DFT results

Compound, Case, Functional, Remark, Result
"SiO2(101) (α-cristobalite, 4.9 single silanols/nm²)", "band of the O-H stretch of OH bonded to Hf and Si (one mode per cell) at the reacting site after the step Hf-O-H* + SiCl4 → Hf-O-SiCl3* + HCl (earlier: HfCl4 binds at O-H and loses Cl as HCl, then H2O replaces the grafted group's Cl with OH, releasing HCl (three times)), 1.6 nm² cell", rev-vdW-DF2, not checked against measurements; the product may have lower forms, IR intensity per cell with the field normal to the surface 10 km/mol
"thermal ABC-type ALD of NiSi2 (A = Ni(CO)4, B = SiHCl3, C = H2) on Si-terminated NiSi2(111)", "doses: 10 Pa for 2 s then 100 Pa for 10 s then 100 Pa for 10 s, with 5 s purges", a mean-field microkinetic model on rev-vdW-DF2 (worse than guessing on published processes), "this model missed its lab check; growth from the precursor alone may be false; the model has no sink for the precursor's carbon, so any that stays limits growth; saturation is unsure, as dense layers rebuild the surface; no growth of NiSi2, with solid SiO2 favoured; that may be false, as this functional puts deposition too far uphill", net Ni gain per ALD cycle at a substrate temperature of 100 °C 0.00 atoms/nm²; net Si gain per ALD cycle at a substrate temperature of 100 °C 0.00 atoms/nm²
bare (-111) surface of the monoclinic polymorph of HfO2, "ordered monolayer of the thiol C8H18S (R-SH → RS* + H*, R = octyl, H* on a surface anion), 2.29 molecules per nm², 1 per cell", optB88-vdW on rev-vdW-DF2 geometries, this kind of calculation missed its lab check; such changes were mostly too negative, coating-induced vacuum level shift without band bending -0.88 eV
thermal Ir ALD on Ir(111) with (EtCp)Ir(CHD) as the precursor and N2O as the co-reactant, "doses: 10 Pa for 2 s then 100 Pa for 10 s, with 5 s purges, chd: 1,3-cyclohexadiene", a mean-field microkinetic model on rev-vdW-DF2 (worse than guessing on published processes), "this model missed its lab check; the model has no sink for the precursor's carbon, so any that stays limits growth; etching; that may be false, as this functional puts deposition too far uphill; the outcome rests on a by-product's vapour pressure, which is very unsure; etching may be this functional's error", net Ir gain per ALD cycle at a substrate temperature of 400 °C -0.91 atoms/nm²